Simulation summary

| formula | symmetry | system | method | result |
|---|---|---|---|---|
| MnTiAsSb | P3m1 | (11-20) surface, 5.6 Å film | PBEsol | workfunction 4.2 eV |
| M'-type gadolinium tantalate | - | - | PBEsol | calculated maximum gap around the Fermi energy 3.479 eV; calculated HOMO-LUMO gap 3.479 eV |